First-principles data

Zn3O2(CO3) [C2]; r2SCAN+rVV10; mean atomic volume 12.8 Å³/atom